Computed values

a shorted capacitor of wurtzite Al0.67Sc0.33N (0001) between Ti-ended TiN(111) electrodes, 8 cation planes thick, ordered alloy with zigzag chains of the rarer cation, rock-salt TiN strained to fit the film, single domain, with Ga in place of all the outermost cations at its top interface, polarized away from the top interface by RPBE on r2SCAN+rVV10 geometries (remark: not checked against measurements; the electrode is strained by up to 5.6%; an interface reacted; carriers spilled into the film in r2SCAN+rVV10, so barriers and fields reflect a pinned band edge, not the interface) -> change in the top electron barrier on going from the stoichiometric to the off-stoichiometric interface -1.37 eV
ferroelectric Pca2_1 Hf$_{0.5}$Zr$_{0.5}$O$_{2}$(001) film sandwiched between Ti-terminated TiN(111) electrodes under short-circuit conditions, 8 cation planes thick, ordered alloy, rock-salt TiN strained to fit the film, abrupt single-domain model, polarization counted from cubic fluorite, with Ti in place of all the outermost cations at its top interface, polarized away from the top interface by PBEsol on r2SCAN+rVV10 geometries (remark: not checked against measurements; the film became distorted at an interface; the reference film became distorted at an interface) -> change in the top electron barrier on going from the stoichiometric to the off-stoichiometric interface 0.34 eV